First-principles data

rev-vdW-DF2 run on Hf(NEtMe)4 adsorbed on bare Pd(111), coverage 0.61 per nm², intact finished: shortest adsorbate–surface Hf–Pd distance = 2.81 Å